Calculated properties

crystal; system; functional; remark; E(+2/0) − E_V, with E_V of amorphous ZrO₂ [eV]
oxygen vacancy near the a-ZrO₂/a-Al₂O₃ interface; d = 0.6 Å from interface 2 into a-ZrO₂, first shell 1 Al / 3 Zr; DFT-r2SCAN; "one site in one model; a nearby site is lower; a lower state of another sort isn't counted; a lower structure may be missing; the same calculation in HSE06 missed its lab check"; 2.81